Simulation summary

N2O adsorbed on the clean Cu(111) surface, molecular adsorption, coverage 1.14 nm⁻²
functional: r2SCAN+rVV10
remark: this method missed its lab check; at best metastable, as a reacted form is lower in r2SCAN+rVV10
Ead (negative values indicate attraction to the surface): -0.23 eV